Within unimolecular rate theory on CCSD(T)//PBE0-D3(BJ), gaseous Al(CH3CH(CH2)CH3)2(CH2CHCH2) (partial pressure 10 Pa in 100 Pa of N₂) (remark: the same calculation in ωB97M-V missed its lab check on main-group rates) is found to have a log10 of an upper bound on the total one-step unimolecular decomposition rate in s⁻¹ (100 °C) of -2.7, a log10 of an upper bound on the total one-step unimolecular decomposition rate in s⁻¹ (200 °C) of 0.7, a log10 of an upper bound on the total one-step unimolecular decomposition rate in s⁻¹ (300 °C) of 2.9, a log10 of an upper bound on the total one-step unimolecular decomposition rate in s⁻¹ (400 °C) of 4.5 and a temperature at which an upper bound on the total one-step unimolecular decomposition rate reaches 0.01 s⁻¹ of 115 °C.
Within rev-vdW-DF2//r2SCAN+rVV10, the reaction H(g) → H(surface) on initially bare CoSi2(111), ending in a Si-Co-Si trilayer, after adsorbing 0.9 H per nm² (1.10 nm² surface cell) (remark: not checked against measurements) is found to have a mean reaction energy (from zero up to this coverage) of -2.91 eV.
a free-standing (001) film of 6 cation layers cut from β (C2/m) Ga2O3 (indexed on a 12.2 × 3.0 × 5.8 Å cell, bare) was studied in one-shot HSE06 on r2SCAN+rVV10 orbitals and geometries (remark: this method missed its lab check; the k-mesh can miss a band edge), where its ionisation energy (from the bulk band edge, mean of both faces) equals 10.52 eV.
gaseous SiF2Br2 (name: dibromodifluorosilane) was studied in CCSD(T)//ωB97X-D3(BJ) (remark: not checked against measurements), where its adiabatic electron affinity equals 0.81 eV and its anion vertical detachment energy equals 2.77 eV.
The reaction [C4H9S]* + AlMe2(OiPr) → Me* + [C4H9S]AlMe(OiPr) (AlMe2(OiPr) = isopropoxodimethylaluminium) at a full inhibitor layer of butanethiol (bound by BuSH → C4H9S* + ½ H2; 6.1 per nm²), less one molecule per cell, on bare Cu(111) slab (lateral cell area 1.48 nm², under 10 Pa of gas) was studied in transition-state theory on optB88-vdW//r2SCAN+rVV10 (remark: not checked against measurements; an unconfirmed saddle; the separated products may be too high; with estimated vibrations), where its log10 of the net rate per site in s⁻¹, ignoring competing reactions (150 °C) equals -7.1, its log10 of the net rate per site in s⁻¹, ignoring competing reactions (250 °C) equals -4.8 and its log10 of the net rate per site in s⁻¹, ignoring competing reactions (350 °C) equals -3.3.
the gas-phase reaction TiCl3(NHiPr) → TiCl3 + NHiPr was studied in a collision-limit estimate on r2SCAN-D4//PBE0-D3(BJ) (remark: not checked against measurements), where its log10 of an upper bound on the high-pressure rate constant in s⁻¹ (200 °C) equals -16.9, its log10 of an upper bound on the high-pressure rate constant in s⁻¹ (300 °C) equals -10.5 and its log10 of an upper bound on the high-pressure rate constant in s⁻¹ (400 °C) equals -6.0.
Within DFT (LDA), Al-doped rutile TiO₂ with 1 Al replacing Ti and 1 interstitial H per 8 formula units (lowest-energy config. found, (101) film strained to match MoO₂, s.g. P1, ideal rutile axes, monodomain, 0 K, const. strain) (remark: the same calculation in r2SCAN+rVV10 missed its lab check; for one orientation of the dopants; the cell is polar, so this may be a frozen ferroelectric's response; undoped rutile TiO2 comes out much too soft) is found to have a lowest principal static permittivity of 41.3, a middle principal static permittivity of 62.0 and a highest principal static permittivity of 127.
A C atom (bonded to 3 H and C; one of 2 alike) of intact adsorbed Ru(EtCp)2 on Rh(111) (clean surface) (surface coverage 1.01 nm⁻²) was studied in r2SCAN ΔSCF on r2SCAN+rVV10 geometries (remark: its lab check passed, but had no case like this; partly dissociated, with a bond stretched by over 18%), where its core-level C 1s binding energy (from the Fermi level, calibrated to one measured line) equals 284.36 eV.
Within CCSD(T)//ωB97X-D3(BJ), gas-phase YBr₂(NH₂) fragmenting into YBr(NH₂) and atomic bromine (remark: not checked against measurements) is found to have a bond dissociation energy at 0 K of 4.75 eV.
An O atom (bonded to 1 Ga and 2 Zn; 3.49 Å from the defect) at interstitial H (charge +1; as a hydroxyl; nearest metals Zn at 2.3 Å, Zn at 2.4 Å, Zn at 2.5 Å, Zn at 2.6 Å and In at 2.7 Å) in non-crystalline In–Ga–Zn oxide with [In]:[Ga]:[Zn] = 1:1:4 was studied in HSE06 on r2SCAN geometries (remark: such values missed their lab check; a learned potential made the glass), where its quadrupole coupling C_Q of ¹⁷O equals 5.46 MHz.
the gas-phase reaction Zr(NMe2)2(OH)2 → Zr(NMe2)2(OH) + OH was studied in a collision-limit estimate on ωB97M-V//PBE0-D3(BJ) (remark: not checked against measurements), where its log10 of an upper bound on the high-pressure rate constant in s⁻¹ (200 °C) equals -41.0, its log10 of an upper bound on the high-pressure rate constant in s⁻¹ (300 °C) equals -30.9 and its log10 of an upper bound on the high-pressure rate constant in s⁻¹ (400 °C) equals -23.8.
Within optB88-vdW//rev-vdW-DF2, SiClF₃ on the Si-terminated (111) surface of NiSi₂ (remark: the same calculation in rev-vdW-DF2 missed its lab check on binding energies) is found to have a harmonic free energy of adsorption at 10 Pa (200 °C) of 0.82 eV, a harmonic free energy of adsorption at 10 Pa (300 °C) of 1.04 eV and a harmonic free energy of adsorption at 10 Pa (400 °C) of 1.27 eV.
Within r2SCAN+rVV10, a polar o-phase (Pca21) ZrO₂ (100) film with 6 layers of metal ions and vacuum on both sides (polar axis [001], no adsorbates) (remark: not checked against measurements) is found to have a polar displacement in the film's middle as a share of the bulk's (along the bulk's direction) of 78 %, a polar displacement of the cations relative to the anions in the film's middle (in-plane magnitude) of 0.226 Å and a polar displacement of the cations relative to the anions in the film's middle (out-of-plane magnitude) of 0.000 Å.
the gas-phase dissociation SnCl2(py)⁺ → SnCl2 + pyridine⁺ (py: pyridine) was studied in ωB97M-V//ωB97X-D3(BJ) (remark: not checked against measurements), where its dissociation energy at 0 K equals 1.93 eV.
[WO(C₆H₄O₂)(C₆H₅O₂)(OH)] in water (octahedral, singlet, ligand bound by 3 phenolic O and 1 phenolic OH, protonated at coordinated phenolic O; ligand, in any protonation state: catecholate) was studied in ωB97M-V/SMD//B3LYP-D4 with 12 explicit outer waters, where its total intrinsic atomic orbital charge on the outer waters equals 0.20 e.
Within DFT-r2SCAN, hexagonal PbTa₃S₆ (lead tantalum sulfide) in P6₃/mcm (r2SCAN-relaxed structure) is found to have a ballistic conductance per area (across the (0001) plane) of 0.0579 ×10¹⁵ S/m², a ballistic conductance per area (across the (10-10) plane) of 0.243 ×10¹⁵ S/m², a ballistic conductance per area (across the (11-20) plane) of 0.245 ×10¹⁵ S/m² and a ballistic conductance per area (across the (10-11) plane) of 0.231 ×10¹⁵ S/m².